According to DFT-PBEsol, Cd₅SnS₅Se (No. 8) (remark: doubtful) has a hole mass (harmonic mean over directions) of 1.482 m_e.
According to vdW-DF-cx, bromoform (CHBr₃) (No. 173) (4 GPa) (remark: doubtful) has a hole mass (harmonic mean over directions) of 0.953 m_e.